{"compound": "Fe2Pd5Ni2Si", "space_group": "P4/mmm", "method": "PBEsol", "remark": "doubtful", "formation enthalpy [eV atom⁻¹]": -0.09}
{"compound": "rhombohedral Sc₂NbMo₃", "space_group": "R3̄m", "method": "PET-MAD-S 1.6 (machine-learned potential)", "formation enthalpy [eV atom⁻¹]": -0.01}
{"compound": "tetragonal Ru₈Ga", "space_group": "I4/mmm", "method": "r2SCAN", "formation enthalpy [eV atom⁻¹]": 0.03}
{"compound": "orthorhombic Ga₄AlAsBi₄", "space_group": "Imm2", "method": "r2SCAN", "formation enthalpy [eV atom⁻¹]": -0.06}
{"compound": "BaCdIrZn6", "space_group": "P3m1", "method": "HSE06", "formation enthalpy [eV atom⁻¹]": -0.05}
{"compound": "tetragonal Tl₂ZnF₄", "space_group": "I4/mmm", "method": "r2SCAN", "formation enthalpy [eV atom⁻¹]": -2.23}
{"compound": "orthorhombic WAlO₄", "space_group": "Immm", "method": "N12", "remark": "doubtful: it includes the strain energy of another functional's geometry", "formation enthalpy [eV atom⁻¹]": -2.31}
{"compound": "monoclinic SrMg₂PbTe₄", "space_group": "P2/m", "method": "WC", "formation enthalpy [eV atom⁻¹]": -0.98}
{"compound": "trigonal HgCd₃Se₂Te₂", "space_group": "P3m1", "method": "HSE06", "formation enthalpy [eV atom⁻¹]": -0.57}
{"compound": "SrMg2P2O8", "space_group": "R-3", "method": "AM05", "remark": "doubtful: it includes the strain energy of another functional's geometry", "formation enthalpy [eV atom⁻¹]": -2.67}
{"compound": "tetragonal InPt₅Pd₂", "space_group": "I4/mmm", "method": "SOGGA11", "formation enthalpy [eV atom⁻¹]": -0.20}
{"compound": "trigonal Ca₂YSe₃", "space_group": "P3̄m1", "method": "RPA@r2SCAN", "formation enthalpy [eV atom⁻¹]": -2.15}